Compound & Space group & Case & Theory & Result \\
\hline
akimotoite (MgSiO3) & R-3 & uniaxial strain ∥ [0001]: +4.5% & PET-OMAD-S (machine-learned potential) & energy relative to the unstrained cell 17.14 meV/atom; uniaxial stress, positive in tension 13.38 GPa \\
2H-BaNiO3 & P6_3/mmc & -0.75% isotropic strain within the (10-10) plane & r2SCAN meta-GGA & energy relative to the unstrained cell 1.098 meV/atom; mean in-plane stress, positive in tension -1.796 GPa \\
NiSi2 & Fm-3m & +3.6% isotropic strain within the (111) plane & MACE-MPA-0 (machine-learned potential) & energy relative to the unstrained cell 23.21 meV/atom; mean in-plane stress, positive in tension 7.413 GPa \\
Rb2NaInI4 & P2/m & -0.75% biaxial strain in the (100) plane & r2SCAN meta-GGA & energy relative to the unstrained cell 0.247 meV/atom; mean in-plane stress, positive in tension -0.120 GPa \\
InGa2AlP4 & P-42m & +1% isotropic strain within the (001) plane & DFT (PBEsol) & energy relative to the unstrained cell 1.430 meV/atom; mean in-plane stress, positive in tension 1.163 GPa \\
Sc2ZnSnO6 & R3 & uniaxial strain ∥ [0001]: +2% & MACE-MPA-0 (machine-learned potential) & energy relative to the unstrained cell 2.447 meV/atom; uniaxial stress, positive in tension 3.186 GPa \\
wurtzite-stannite Ag2ZnSiS4 & - & +2% isotropic strain within the (001) plane & r2SCAN meta-GGA & energy relative to the unstrained cell 5.558 meV/atom; mean in-plane stress, positive in tension 2.107 GPa \\
Ti3Mg2 & R-3m & -1.6% biaxial strain in the (0001) plane & EAM (force field) & energy relative to the unstrained cell 6.971 meV/atom; mean in-plane stress, positive in tension -3.711 GPa \\
ScZnAlO4 & R3m & uniaxial strain ∥ [0001]: -1.2% & PET-OMat-S (machine-learned potential) & energy relative to the unstrained cell 1.041 meV/atom; uniaxial stress, positive in tension -2.511 GPa \\
L21 TiCu2Al & - & +1.6% isotropic strain within the (001) plane & PET-OMat-S (machine-learned potential) & energy relative to the unstrained cell 2.608 meV/atom; mean in-plane stress, positive in tension 1.973 GPa \\
Zn2SSe & P3m1 & +0.5% biaxial strain in the (0001) plane & DFT (PBEsol) & energy relative to the unstrained cell 0.346 meV/atom; mean in-plane stress, positive in tension 0.711 GPa \\
3R-AgInO2 & - & -0.8% isotropic strain within the (11-20) plane & PBEsol+D3(BJ) & energy relative to the unstrained cell 1.492 meV/atom; mean in-plane stress, positive in tension -2.069 GPa \\